Computed values

amorphous Si3N4 with surface densities of 4.3 NH2 and 4.3 NH per nm², reaction N-H* + Hf(OiPr)4 → N-Hf(OiPr)3* + iPrOH (Hf(OiPr)4 = tetraisopropoxohafnium), 2.33 nm² periodic slab, gas held at 10 Pa by transition-state theory on ωB97M-V//r2SCAN+rVV10 (remark: r2SCAN+rVV10 missed its lab check on sticking probabilities; its edge-sharing tetrahedra may be unusually reactive; one patch of a glass that a learned potential made; the slab has a lower form) -> log10 of net reaction events per site per second at 150 °C, disregarding competing reactions 1.5, log10 of net reaction events per site per second at 250 °C, disregarding competing reactions 3.7, log10 of net reaction events per site per second at 350 °C, disregarding competing reactions 3.6, log10 of net reaction events per site per second at 450 °C, disregarding competing reactions 2.5
amorphous SiO2 with 4.1 OH/nm², reaction O-[C3H9Si]* + Si2Cl6 → O-Si(SiCl3)Cl2* + [C3H9Si]Cl at a full inhibitor layer of (dimethylamino)trimethylsilane (bound by SiMe3(NMe2) + H* → SiC3H9* + C2H7N; 2.8 per nm²), less one molecule per cell,, 1.45 nm² periodic slab, gas held at 10 Pa by transition-state theory on ωB97M-V//r2SCAN+rVV10 (remark: not checked against measurements; a higher saddle may lie on the way; one patch of a glass that a learned potential made; the slab has a lower form; with estimated vibrations) -> log10 of net reaction events per site per second at 250 °C, disregarding competing reactions -18.6, log10 of net reaction events per site per second at 400 °C, disregarding competing reactions -14.7, log10 of net reaction events per site per second at 550 °C, disregarding competing reactions -12.3
H/Ru(0001) (θ = 1 ML, fcc hollows), reaction H2 → H* + H*, 1.01 nm² periodic slab, gas held at 10 Pa by transition-state theory on optB88-vdW//r2SCAN+rVV10 (remark: r2SCAN+rVV10 missed its lab check on barriers; assumes that the H is carried off; the product is barely a minimum) -> log10 of net reaction events per site per second at 150 °C, disregarding competing reactions -8.6, log10 of net reaction events per site per second at 250 °C, disregarding competing reactions -6.4, log10 of net reaction events per site per second at 350 °C, disregarding competing reactions -4.8, log10 of net reaction events per site per second at 450 °C, disregarding competing reactions -3.7
W (110), bare, reaction Mo(MeCp)(CO)2(NO) → Mo(MeCp)(CO)(NO)* + CO* (Mo(MeCp)(CO)2(NO) = dicarbonyl(methylcyclopentadienyl)(nitrosyl)molybdenum) at a full inhibitor layer of butanethiol (bound by BuSH → C4H9* + S* + ½ H2; 2.7 per nm²), 1.48 nm² periodic slab, gas held at 10 Pa by transition-state theory on optB88-vdW//r2SCAN+rVV10 (remark: not checked against measurements; from a constrained structure, not a true saddle; other bonds change too; the inhibitors move aside, over an unknown barrier; the top may be a constrained point on the way into the layer; with estimated vibrations) -> log10 of net reaction events per site per second at 150 °C, disregarding competing reactions -6.8, log10 of net reaction events per site per second at 250 °C, disregarding competing reactions -6.4, log10 of net reaction events per site per second at 350 °C, disregarding competing reactions -6.1
amorphous HfO2 with 6.7 OH/nm², reaction MoO2Cl2 → MoO2Cl* + Cl* at a full inhibitor layer of aniline (bound by aniline + OH* → C6H6N* + H2O; 4.2 per nm²), 1.19 nm² periodic slab, gas held at 10 Pa by transition-state theory on rev-vdW-DF2//r2SCAN+rVV10 (remark: not checked against measurements; an unconfirmed saddle; in the adsorbed product the ligand only bridges to the surface; one patch of a glass that a learned potential made; the product can fall back, so it assumes a further step that takes 1 s; with estimated vibrations) -> log10 of net reaction events per site per second at 250 °C, disregarding competing reactions -19.9, log10 of net reaction events per site per second at 400 °C, disregarding competing reactions -18.5, log10 of net reaction events per site per second at 550 °C, disregarding competing reactions -17.6
bare Cu(111), reaction Hf(OtBu)4 → Hf(OtBu)3* + OtBu* (Hf(OtBu)4 = tetrakis(tert-butoxo)hafnium) at a full inhibitor layer of ethanol (bound by EtOH → C2H5O* + ½ H2; 4.7 per nm²), 1.48 nm² cell, gas at 10 Pa by transition-state theory on rev-vdW-DF2//r2SCAN+rVV10 (remark: not checked against measurements; the inhibitors move aside, over an unknown barrier; the product can fall back, so it assumes a further step that takes 1 s; with estimated vibrations) -> log10 of net reaction events per site per second at 150 °C, disregarding competing reactions -44.7, log10 of net reaction events per site per second at 250 °C, disregarding competing reactions -39.2, log10 of net reaction events per site per second at 350 °C, disregarding competing reactions -35.4
clean TiN(100), reaction Ru(PhEt)(Et-chd) → Ru(PhEt)* + Et-chd* (Ru(PhEt)(Et-chd) = (1-ethyl-1,4-cyclohexadiene)(ethylbenzene)ruthenium) at a full inhibitor layer of acetic acid (bound by AcOH → C2H3O2* + ½ H2; 5.6 per nm²), 1.78 nm² periodic slab, gas held at 10 Pa by transition-state theory on rev-vdW-DF2//r2SCAN+rVV10 (remark: not checked against measurements; a structure isn't fully relaxed; from a constrained structure, not a true saddle; its electronic state is in doubt; the final products' energy is unknown; with estimated vibrations) -> log10 of net reaction events per site per second at 150 °C, disregarding competing reactions -59.6, log10 of net reaction events per site per second at 250 °C, disregarding competing reactions -48.4, log10 of net reaction events per site per second at 350 °C, disregarding competing reactions -40.9
amorphous Al2O3 with 7.2 OH/nm², reaction MoO2Br2 → MoO2Br* + Br* at a full inhibitor layer of acetylacetone (enol) (bound by Hacac + OH* → C5H7O2* + H2O; 3.6 per nm²), less one molecule per cell,, 1.11 nm² periodic slab, gas held at 10 Pa by transition-state theory on r2SCAN+rVV10 (remark: not checked against measurements; a product has no bond to the surface, and might desorb; from a constrained structure, not a true saddle; one patch of a glass that a learned potential made; the product can fall back, so it assumes a further step that takes 1 s; the slab has a lower form; with estimated vibrations) -> log10 of net reaction events per site per second at 250 °C, disregarding competing reactions -2.8, log10 of net reaction events per site per second at 400 °C, disregarding competing reactions -5.3, log10 of net reaction events per site per second at 550 °C, disregarding competing reactions -6.9
Mo (110), bare, reaction Hf(NMe2)4 → Hf(NMe2)3* + NMe2* (Hf(NMe2)4 = tetrakis(dimethylamido)hafnium) at a full inhibitor layer of acetylacetone (enol) (bound by Hacac → C5H7O2* + ½ H2; 3.3 per nm²), 1.54 nm² periodic slab, gas held at 10 Pa by transition-state theory on optB88-vdW//r2SCAN+rVV10 (remark: not checked against measurements; from a constrained structure, not a true saddle; the final products' energy is unknown; the inhibitors move aside, over an unknown barrier; with estimated vibrations) -> log10 of net reaction events per site per second at 150 °C, disregarding competing reactions -55.5, log10 of net reaction events per site per second at 250 °C, disregarding competing reactions -46.1, log10 of net reaction events per site per second at 350 °C, disregarding competing reactions -39.7
amorphous TiO2 with 4.1 OH/nm², reaction O-H* + HfCl4 → O-HfCl3* + HCl at a full inhibitor layer of bis(dimethylamino)dimethylsilane (bound by SiMe2(NMe2)2 + H* → SiC4H12N* + C2H7N; 2.0 per nm²), less one molecule per cell,, 1.46 nm² periodic slab, gas held at 10 Pa by transition-state theory on rev-vdW-DF2//r2SCAN+rVV10 (remark: not checked against measurements; from a constrained structure, not a true saddle; one patch of a glass that a learned potential made; with estimated vibrations) -> log10 of net reaction events per site per second at 150 °C, disregarding competing reactions 4.2, log10 of net reaction events per site per second at 250 °C, disregarding competing reactions 4.1, log10 of net reaction events per site per second at 350 °C, disregarding competing reactions 4.1